Calculated properties

bare CoSi2(111), ending in a Si-Co-Si trilayer, B atom (bonded to 3 Cl, and to Co of the surface) of intact adsorbed BCl3, coverage 0.91 per nm² / r²SCAN+rVV10 (remark: at best metastable, as a reacted form is lower) / shortest bond length B-Cl: 1.95 Å / longest bond length B-Cl: 1.96 Å / bond length B-Co (to the surface): 2.01 Å / height above the adsorbate-free surface's top heavy atom: 1.4 Å
gaseous GaH3(CO), name: carbonyltrihydridogallium / CCSD(T)//ωB97X-D3(BJ) (remark: not checked against measurements) / vertical ionization energy: 10.82 eV / adiabatic ionization energy: 9.85 eV / adiabatic electron affinity: 0.47 eV / anion vertical detachment energy: 1.36 eV
amorphous 2:1:1 indium-gallium-zinc oxide, O atom (bonded to 4 In; 3.52 Å from the defect) at an O vacancy holding one H (charge +1; as H on metal; the missing O was bonded to 3 In and 1 Ga; nearest metals In at 2.0 Å, Ga at 2.0 Å, In at 2.7 Å, In at 3.3 Å and Ga at 3.6 Å) / r²SCAN (remark: not checked against measurements; a learned potential made the glass; without the cell's charged background, about 0.2 eV higher per unit of positive charge; with the core hole its sign may differ) / initial-state O 1s binding-energy shift (relative to its element's mean in the defect-free film): -0.02 eV / initial-state O 1s binding-energy shift (relative to the same atom without the defect): 0.03 eV
gas-phase electron-impact dissociative ionization Al(SiH3)Cl2 + e⁻ → SiH3⁺ + AlCl2 + 2e⁻ / ωB97M-V//ωB97X-D3(BJ) (remark: not checked against measurements) / thermochemical threshold energy at 0 K: 11.04 eV
gas-phase dissociative ionization e⁻ + Mo(iPr)Cl5 → Mo(iPr)Cl4⁺ (rearranged) + Cl + 2 e⁻ / B2GP-PLYP-D3(BJ)//ωB97X-D3(BJ) (remark: not checked against measurements) / thermochemical threshold energy at 0 K: 9.37 eV
Ruddlesden-Popper form of Sr4Ti3O10, (001) film at +3% biaxial strain, space group Aea2, the ideal Ruddlesden-Popper cell's axes a ≤ b, single domain at 0 K and fixed strain / GGA-PBEsol (remark: the same calculation in r2SCAN+rVV10 missed its lab check; the Ruddlesden-Popper cell can't hold tilts that may lower it; the cell is polar, so this may be a frozen ferroelectric's response) / mean static permittivity: 42.0 / static permittivity normal to the film: 27.0 / static permittivity along a: 49.6 / static permittivity along b: 49.6 / static permittivity along c: 27.0
pre-reactive complex in the gas-phase reaction of MoOF4 with SiH3OSiOSiH3 to give MoO(SiF(OSiH3)2)F3, singlet; second reactant: a molecular model of a twofold Si, which is a silylene; surface modeled: silica / ωB97M-V//ωB97X-D3(BJ) (remark: not checked against measurements) / enthalpy at 298 K relative to the separated reactants: -52.9 kJ/mol
ring fragment cyclo[C(C(CH3)2)CHCHC(CH3)CHCH] adsorbed on the Ru(10-11) facet / RPBE//rev-vdW-DF2 (remark: the same calculation in rev-vdW-DF2 missed its lab check) / formation energy (against CH4(g) and H2(g)): 9.68 eV
V_O in amorphous In-Ga-Zn-O (In:Ga:Zn = 1:1:4 at. ratio), n = 24 electron-trap sites, EF = E_CBM / HSE (remark: a learned potential made the glass; not checked against measurements) / share of sites whose stable charge is 0: 54 % / share of sites whose stable charge is +2: 46 %
reaction Ni(iPr-amd)2* → Ni(CH3CH(CH3)NC(CH3)NC(CH3)CH3)(iPr-amd)* + H* on Al/Ni-terminated NiAl(110) precovered with 2.4 CH3 per nm², 1.64 nm² cell, iPr-amd: N,N'-diisopropylacetamidinate / optB88-vdW//rev-vdW-DF2 (remark: the same calculation in rev-vdW-DF2 missed its lab check on clean surfaces' barriers; the surface itself rearranges) / energy of the transition state relative to the gas-phase reactant: -1.44 eV
SiO2(101) (α-cristobalite, single SiOH: 4.9 nm⁻²), C atom (in a molecule with no bond to the surface; bonded to 3 H and S) of intact adsorbed MeSO3H, areal coverage of 0.61 per square nanometer / HSE06 ΔSCF on r²SCAN+rVV10 geometries (remark: not checked against measurements) / core-level C 1s binding-energy shift (relative to C bonded to 3 H and S in gaseous MeSO3H): -0.84 eV
t-BaTiO3(001) (space group P4mm) between VN(001) electrodes in short circuit, 17 cation planes thick, ending in BaO, rock-salt VN strained to fit the film, abrupt single-domain model / RPBE on r²SCAN+rVV10 geometries (remark: the same calculation in r2SCAN+rVV10 missed its lab check; carriers spilled into the film in r2SCAN+rVV10, so barriers and fields reflect a pinned band edge, not the interface; includes any change in the interface's bonding) / change in the electron barrier on polarization switching (pointing away from the electrode minus toward it): -0.47 eV
gaseous InMe(NiPr2), name: (diisopropylamido)(methyl)indium / ωB97X-D3(BJ) / Hirshfeld charge on the In atom: 0.37 e / Hirshfeld charge on the methyl ligand: -0.16 e / Hirshfeld charge on the diisopropylamido ligand: -0.20 e / Hirshfeld spin population on the In atom: 0.67 / Hirshfeld spin population on the methyl ligand: 0.19 / Hirshfeld spin population on the diisopropylamido ligand: 0.14
amorphous form of In2O3, O atom (bonded to 3 In at 2.07 to 2.19 Å), pristine, quenched model 4 / HSE06 on r²SCAN geometries (remark: such values missed their lab check; a learned potential made the glass) / quadrupole coupling C_Q of ¹⁷O: 6.29 MHz
loss of H⁻ from TiH4 on gas-phase electron attachment to leave neutral TiH3 / ωB97M-V//ωB97X-D3(BJ) (remark: not checked against measurements) / thermochemical threshold energy at 0 K: 1.49 eV
SiHI(ads) → SiI(ads) + H(ads) on Si-terminated C54-phase TiSi2(111) / RPBE//rev-vdW-DF2 / activation barrier from the adsorbed reactant: 0.52 eV